Simulation summary

crystal & system & functional & remark & In 3d5/2 binding energy shift relative to the substrate peak [eV] \\
\hline
OH-terminated bixbyite In$_{2}$O$_{3}$(111) with a bridging OH density of 3.4 nm⁻² & surface In atom (bonded to 6 O; 1.2 Å below the surface's top heavy atom; one of 10 alike) & HSE06 ΔSCF on r²SCAN+rVV10 geometries & - & 0.44 \\
InGaZnO$_{4}$ (amorphous, bare surface) & surface In atom (bonded to 3 O, and to O of the adsorbate; 4.2 Å below the adsorbate-free surface's top heavy atom) beside adsorbed atomic O, at a coverage of 0.86/nm² & PBEsol ΔSCF on r²SCAN+rVV10 geometries & its lab check passed, but had no case like this; one small patch, and a learned potential made the glass; a bond of the surface opens & 0.13 \\